| compound | space group | system | theory | remark | ideal strength under uniaxial strain (first maximum of the true stress) [GPa] | engineering strain corresponding to the ideal tensile strength [%] |
|---|---|---|---|---|---|---|
| ZnO | No. 186 | wurtzite structure, in uniaxial strain normal to (0001), lateral lattice held | PBEsol | not checked against measurements | 22.9 | 13.4 |